Simulation summary

Compound  Symmetry  System  Theory  Remark  Result
HfZrO4  Pc  La on Hf's site next to W on Hf's site, an ordered alloy, in its lowest form at each charge  DFT (r2SCAN)  not checked against measurements  minimum principal component of the elastic dipole tensor, charge state +1, Fermi level at the valence band maximum (positive for expansion) 8.7 eV; median eigenvalue of Pij for q = +1 and EF = Ev (positive = lattice expansion) 15.8 eV; largest elastic dipole eigenvalue at charge +1, Fermi energy at the valence-band maximum (positive if the lattice expands) 16.1 eV
ferroelectric orthorhombic HfO2  -  Y–Ta complex (Y_Hf–Ta_Hf), global-minimum configuration found for each charge state  hybrid DFT (HSE06)  the supercell may bias an open shell's anisotropy; not checked against measurements  minimum principal component of the elastic dipole tensor, charge state +1, Fermi level at the valence band maximum (positive for expansion) 2.2 eV; median eigenvalue of Pij for q = +1 and EF = Ev (positive = lattice expansion) 4.1 eV; largest elastic dipole eigenvalue at charge +1, Fermi energy at the valence-band maximum (positive if the lattice expands) 11.4 eV
4H-SiC  -  vanadium substitutional on Si adjacent to a P substitutional on C, global-minimum configuration found for each charge state  DD-r²SCAN  not checked against measurements  minimum principal component of the elastic dipole tensor, charge state +2, Fermi level at the valence band maximum (positive for expansion) -0.3 eV; median eigenvalue of Pij for q = +2 and EF = Ev (positive = lattice expansion) 25.8 eV; largest elastic dipole eigenvalue at charge +2, Fermi energy at the valence-band maximum (positive if the lattice expands) 25.8 eV
zincblende GaAs  F-43m  C–As complex (C_As–As_Ga), global-minimum configuration found for each charge state  DFT (r2SCAN)  -  minimum principal component of the elastic dipole tensor for q = 0 (positive = expansive) -9.1 eV; median of the three elastic dipole tensor eigenvalues for the defect with charge 0 (positive when the crystal tends to expand) -9.1 eV; highest principal component of the elastic dipole tensor, P_max (charge state 0, positive for expansion of the host) -8.8 eV
wurtzite GaN  -  O–Mn complex (O_N–Mn_Ga), global-minimum configuration found for each charge state  DFT (r2SCAN)  not checked against measurements  minimum principal component of the elastic dipole tensor, charge state +1, Fermi level at the valence band maximum (positive for expansion) -4.3 eV; median eigenvalue of Pij for q = +1 and EF = Ev (positive = lattice expansion) 5.3 eV; largest elastic dipole eigenvalue at charge +1, Fermi energy at the valence-band maximum (positive if the lattice expands) 6.6 eV
wurtzite AlN  P63mc  Ca on Al's site next to Ge on Al's site, in its lowest form at each charge  DFT (r2SCAN)  not checked against measurements  minimum principal component of the elastic dipole tensor, charge state +1, Fermi level at the valence band maximum (positive for expansion) 13.7 eV; median eigenvalue of Pij for q = +1 and EF = Ev (positive = lattice expansion) 15.1 eV; largest elastic dipole eigenvalue at charge +1, Fermi energy at the valence-band maximum (positive if the lattice expands) 20.3 eV
zincblende ZnS  F-43m  Na–Al complex (Na_Zn–Al_Zn), global-minimum configuration found for each charge state  DD-r²SCAN  not checked against measurements  minimum principal component of the elastic dipole tensor for q = 0 (positive = expansive) 5.5 eV; median of the three elastic dipole tensor eigenvalues for the defect with charge 0 (positive when the crystal tends to expand) 5.7 eV; highest principal component of the elastic dipole tensor, P_max (charge state 0, positive for expansion of the host) 6.8 eV
θ-Al2O3  C2/m  N–Ga complex (N_O–Ga_Al), global-minimum configuration found for each charge state  hybrid DFT (HSE06)  not checked against measurements  minimum principal component of the elastic dipole tensor, charge state -1, Fermi level at the valence band maximum (positive for expansion) 6.4 eV; median eigenvalue of Pij for q = -1 and EF = Ev (positive = lattice expansion) 7.6 eV; largest elastic dipole eigenvalue at charge -1, Fermi energy at the valence-band maximum (positive if the lattice expands) 8.7 eV
baddeleyite (ZrO2)  -  Cl–C complex (Cl_O–C_O), global-minimum configuration found for each charge state  hybrid DFT (HSE06)  not checked against measurements  minimum principal component of the elastic dipole tensor, charge state -1, Fermi level at the valence band maximum (positive for expansion) 9.5 eV; median eigenvalue of Pij for q = -1 and EF = Ev (positive = lattice expansion) 22.0 eV; largest elastic dipole eigenvalue at charge -1, Fermi energy at the valence-band maximum (positive if the lattice expands) 30.0 eV
beta-Ga2O3  -  Zn–Cl complex (Zn_Ga–Cl_O), global-minimum configuration found for each charge state  hybrid DFT (HSE06)  the supercell may bias an open shell's anisotropy; not checked against measurements  minimum principal component of the elastic dipole tensor, charge state +1, Fermi level at the valence band maximum (positive for expansion) 12.6 eV; median eigenvalue of Pij for q = +1 and EF = Ev (positive = lattice expansion) 15.3 eV; largest elastic dipole eigenvalue at charge +1, Fermi energy at the valence-band maximum (positive if the lattice expands) 16.5 eV
sinoite (Si2N2O)  -  P–F complex (P_Si–F_O), global-minimum configuration found for each charge state  DD-r²SCAN  the supercell may bias an open shell's anisotropy; not checked against measurements  minimum principal component of the elastic dipole tensor, charge state +1, Fermi level at the valence band maximum (positive for expansion) -0.5 eV; median eigenvalue of Pij for q = +1 and EF = Ev (positive = lattice expansion) 1.8 eV; largest elastic dipole eigenvalue at charge +1, Fermi energy at the valence-band maximum (positive if the lattice expands) 6.0 eV
rhombohedral LaAlO3  -  vacancy–Ca complex (V_O–Ca_La), global-minimum configuration found for each charge state  hybrid DFT (HSE06)  rough, as the host's stress is far from linear; not checked against measurements  minimum principal component of the elastic dipole tensor, charge state +1, Fermi level at the valence band maximum (positive for expansion) -5.4 eV; median eigenvalue of Pij for q = +1 and EF = Ev (positive = lattice expansion) -2.4 eV; largest elastic dipole eigenvalue at charge +1, Fermi energy at the valence-band maximum (positive if the lattice expands) -1.4 eV
zircon-type HfSiO4  -  H–N complex (H_i–N_O), global-minimum configuration found for each charge state  DFT (r2SCAN)  not checked against measurements  minimum principal component of the elastic dipole tensor, charge state +2, Fermi level at the valence band maximum (positive for expansion) 1.3 eV; median eigenvalue of Pij for q = +2 and EF = Ev (positive = lattice expansion) 7.5 eV; largest elastic dipole eigenvalue at charge +2, Fermi energy at the valence-band maximum (positive if the lattice expands) 11.9 eV
zincblende InP  F-43m  vacancy–S complex (V_P–S_P), ground-state configuration along the migration path  DFT-PBEsol  the pair may not be bound; the same calculation in r2SCAN missed its lab check  minimum principal component of the elastic dipole tensor, charge state +2, Fermi level at the valence band maximum (positive for expansion) -6.3 eV; median eigenvalue of Pij for q = +2 and EF = Ev (positive = lattice expansion) -1.4 eV; largest elastic dipole eigenvalue at charge +2, Fermi energy at the valence-band maximum (positive if the lattice expands) 1.0 eV
rutile GeO2  -  vacancy–Cl complex (V_O–Cl_O), ground-state configuration along the migration path  hybrid DFT (HSE06)  not checked against measurements  minimum principal component of the elastic dipole tensor, charge state +1, Fermi level at the valence band maximum (positive for expansion) -2.6 eV; median eigenvalue of Pij for q = +1 and EF = Ev (positive = lattice expansion) 13.2 eV; largest elastic dipole eigenvalue at charge +1, Fermi energy at the valence-band maximum (positive if the lattice expands) 20.8 eV
diamond cubic Si  -  C–Bi complex (C_Si–Bi_Si), global-minimum configuration found for each charge state  DFT (r2SCAN)  -  minimum principal component of the elastic dipole tensor for q = 0 (positive = expansive) -7.4 eV; median of the three elastic dipole tensor eigenvalues for the defect with charge 0 (positive when the crystal tends to expand) -7.4 eV; highest principal component of the elastic dipole tensor, P_max (charge state 0, positive for expansion of the host) 4.0 eV
bixbyite In2O3  -  O–W complex (O_i–W_In), global-minimum configuration found for each charge state  DD-r²SCAN  not checked against measurements  minimum principal component of the elastic dipole tensor, charge state +1, Fermi level at the valence band maximum (positive for expansion) -2.7 eV; median eigenvalue of Pij for q = +1 and EF = Ev (positive = lattice expansion) 3.0 eV; largest elastic dipole eigenvalue at charge +1, Fermi energy at the valence-band maximum (positive if the lattice expands) 4.5 eV
cubic MgO (magnesium oxide)  Fm-3m  vacancy–Al complex (V_Mg–Al_Mg), global-minimum configuration found for each charge state  DD-r²SCAN  the supercell may bias an open shell's anisotropy; not checked against measurements  minimum principal component of the elastic dipole tensor, charge state +1, Fermi level at the valence band maximum (positive for expansion) -3.8 eV; median eigenvalue of Pij for q = +1 and EF = Ev (positive = lattice expansion) -2.0 eV; largest elastic dipole eigenvalue at charge +1, Fermi energy at the valence-band maximum (positive if the lattice expands) 0.4 eV
alpha-quartz SiO2  -  S–F complex (S_O–F_O), global-minimum configuration found for each charge state  DFT (r2SCAN)  not checked against measurements  minimum principal component of the elastic dipole tensor, charge state -1, Fermi level at the valence band maximum (positive for expansion) -3.4 eV; median eigenvalue of Pij for q = -1 and EF = Ev (positive = lattice expansion) 5.0 eV; largest elastic dipole eigenvalue at charge -1, Fermi energy at the valence-band maximum (positive if the lattice expands) 12.1 eV
diamond-cubic Ge  Fd-3m  Si on Ge's site next to interstitial H, in its lowest form at each charge  hybrid DFT (HSE06)  -  minimum principal component of the elastic dipole tensor, charge state -1, Fermi level at the valence band maximum (positive for expansion) -0.7 eV; median eigenvalue of Pij for q = -1 and EF = Ev (positive = lattice expansion) 0.5 eV; largest elastic dipole eigenvalue at charge -1, Fermi energy at the valence-band maximum (positive if the lattice expands) 0.5 eV